{"formula": "As3GaIn5P3", "sg": "#6", "case": "neutral gallium-on-phosphorus antisite defect (GaP) (site 2 of 3), 24-atom cell, from the pure elements", "xc": "DFT (LDA)", "remark": "doubtful: it includes the strain energy of another functional's geometry", "E_form [eV]": 1.65}
{"formula": "Sc2AsSe", "sg": "P4/mmm", "case": "neutral Se vacancy, 32-atom cell, from the pure elements", "xc": "BEEF-vdW", "remark": "doubtful: it includes the strain energy of another functional's geometry", "E_form [eV]": 3.74}